DFT results

Q: What does r2SCAN+U (U by linear response) give for CrAsS3 [C2/m] (element: Cr)?
A: The band gap calculated with r2SCAN+U using its own U and without V is 0.41 eV.